Calculated properties

DFT (r2SCAN) predicts that an H atom (of a hydroxyl; nearest O at 0.971 and 2.27 Å; its O has In at 2.24 Å (which has 6 O), In at 2.42 Å (5 O), In at 2.51 Å (5 O)) at an O vacancy holding two H (charge +2; as one H on metal and a hydroxyl; the missing O was bonded to 3 In; nearest metals In at 2.0 Å, In at 2.3 Å, In at 2.7 Å, Zn at 2.8 Å and In at 3.5 Å) in non-crystalline In-Zn oxide of metal composition In:Zn = 5:1 (remark: such values missed their lab check, which had only other elements; a learned potential made the glass) has a ²H C_Q of 0.284 MHz and an EFG asymmetry parameter η of 0.08.
LAK on r2SCAN geometries gives an H atom (neighbours Ga at 1.53 Å (which has 3 O), In at 2.19 Å (5 O); nearest O at 2.43 and 2.66 Å) at interstitial H (charge -1; as H on metal; nearest metals Ga at 1.5 Å, In at 2.2 Å, Ga at 2.7 Å, Ga at 3.1 Å and Ga at 3.2 Å) in non-crystalline In-Ga oxide of metal composition In:Ga = 1:5 (remark: such values missed their lab check, which had only other elements; a learned potential made the glass; usually not the lowest form at this charge) a ²H C_Q of 0.097 MHz and an EFG asymmetry parameter η of 0.18.
HSE06 on r2SCAN geometries predicts that an H atom (neighbours Ga at 1.55 Å (which has 3 O); nearest O at 2.59 and 2.76 Å) at an O vacancy holding two H (charge 0; as one H on metal and a hydroxyl; the missing O was bonded to 2 In and 1 Ga; nearest metals Ga at 1.9 Å, In at 2.3 Å, In at 2.5 Å, Zn at 3.2 Å and Zn at 3.8 Å) in amorphous indium gallium zinc oxide with an atomic ratio of In:Ga:Zn = 5:1:6 (remark: such values missed their lab check, which had only other elements; a learned potential made the glass; it may ionize in a larger cell) has a ²H C_Q of 0.079 MHz and an EFG asymmetry parameter η of 0.10.
DFT (r2SCAN) predicts that an H atom (neighbours Zn at 1.70 Å (which has 2 O), Zn at 2.04 Å (3 O), Zn at 2.05 Å (5 O); nearest O at 2.50 and 2.55 Å) at an O vacancy with one H 2.4 Å away (charge -1; as H on metal; the missing O was bonded to 4 Zn; the metals nearest to the vacant site are Zn at 1.6 Å, Zn at 1.6 Å, Zn at 1.8 Å, Zn at 2.3 Å and Zn at 3.2 Å) in non-crystalline Ga-Zn oxide of metal composition Ga:Zn = 1:5 (remark: such values missed their lab check, which had only other elements; a learned potential made the glass; the structure isn't a minimum in HSE06; it may ionize in a larger cell; metals trap two of the electrons, and in HSE06 such forms are almost never as stable as charge +1) has a ²H C_Q of 0.043 MHz and an EFG asymmetry parameter η of 0.19.
LAK on r2SCAN geometries predicts that an H atom (neighbours In at 1.87 Å (which has 6 O), In at 2.14 Å (5 O); nearest O at 2.44 and 2.59 Å; H at 2.20 Å) at an O vacancy holding two H (charge 0; as two H on metals; the missing O was bonded to 3 In and 1 Ga; nearest metals In at 2.1 Å, Ga at 2.2 Å, In at 2.3 Å, In at 2.4 Å and In at 3.3 Å) in non-crystalline In-Ga oxide of metal composition In:Ga = 3:1 (remark: such values missed their lab check, which had only other elements; a learned potential made the glass) has a ²H C_Q of 0.033 MHz and an EFG asymmetry parameter η of 0.66.
LAK on r2SCAN geometries gives an H atom (neighbours Ga at 1.71 Å (which has 4 O), In at 1.95 Å (5 O); nearest O at 2.44 and 2.73 Å; H at 2.10 Å) at an O vacancy holding two H (charge 0; as two H on metals; the missing O was bonded to 1 In and 2 Ga; nearest metals Ga at 2.1 Å, In at 2.1 Å, Ga at 2.4 Å, Ga at 3.2 Å and In at 3.7 Å) in amorphous indium gallium zinc oxide with an atomic ratio of In:Ga:Zn = 3:2:1 (remark: such values missed their lab check, which had only other elements; a learned potential made the glass) a ²H C_Q of 0.060 MHz and an EFG asymmetry parameter η of 0.34.
HSE06 on r2SCAN geometries predicts that an H atom (of a hydroxyl; nearest O at 1.004 and 2.71 Å; its O has Ga at 1.98 Å (which has 5 O), In at 2.11 Å (6 O), In at 2.22 Å (6 O); H at 1.287 Å) at two interstitial H from a split H2 (charge 0; as one H on metal and a hydroxyl; the metals nearest to either H are In at 1.7 Å, Ga at 2.5 Å, In at 2.7 Å, In at 2.8 Å and In at 3.0 Å) in non-crystalline In-Ga oxide of metal composition In:Ga = 2:1 (remark: such values missed their lab check, which had only other elements; a learned potential made the glass) has a ²H C_Q of 0.199 MHz and an EFG asymmetry parameter η of 0.01.
DFT (r2SCAN) gives an H atom (of a hydroxyl; nearest O at 0.974 and 1.84 Å; its O has Zn at 2.05 Å (which has 5 O), Zn at 2.05 Å (4 O)) at interstitial H (charge -1; as a hydroxyl; nearest metals Zn at 2.5 Å, Zn at 2.7 Å, In at 2.8 Å, In at 2.8 Å and In at 3.0 Å) in non-crystalline In-Zn oxide of metal composition In:Zn = 1:1 (remark: such values missed their lab check, which had only other elements; a learned potential made the glass; it may ionize in a larger cell; metals trap two of the electrons, and in HSE06 such forms are almost never as stable as charge +1) a ²H C_Q of 0.262 MHz and an EFG asymmetry parameter η of 0.04.
DFT (r2SCAN) gives an H atom (of a hydroxyl; nearest O at 1.040 and 1.44 Å; its O has Ga at 1.89 Å (which has 4 O), In at 2.16 Å (5 O), In at 2.61 Å (6 O)) at interstitial H (charge +1; as a hydroxyl; nearest metals Ga at 2.4 Å, Ga at 2.7 Å, In at 2.8 Å, In at 2.8 Å and In at 2.8 Å) in non-crystalline In-Ga oxide of metal composition In:Ga = 1:1 (remark: such values missed their lab check, which had only other elements; a learned potential made the glass) a ²H C_Q of 0.117 MHz and an EFG asymmetry parameter η of 0.10.
HSE06 on r2SCAN geometries predicts that an H atom (neighbours Zn at 1.70 Å (which has 3 O), Zn at 1.75 Å (4 O); nearest O at 2.58 and 2.83 Å) at an O vacancy with one H 4.8 Å away (charge -1; as H on metal; the missing O was bonded to 1 In and 2 Zn; the metals nearest to the vacant site are In at 1.4 Å, Zn at 2.0 Å, Zn at 2.5 Å, Zn at 3.1 Å and Zn at 3.3 Å) in amorphous indium gallium zinc oxide with an atomic ratio of In:Ga:Zn = 1:1:2 (remark: such values missed their lab check, which had only other elements; a learned potential made the glass; metals trap two of the electrons, and in HSE06 such forms are almost never as stable as charge +1) has a ²H C_Q of -0.038 MHz and an EFG asymmetry parameter η of 0.70.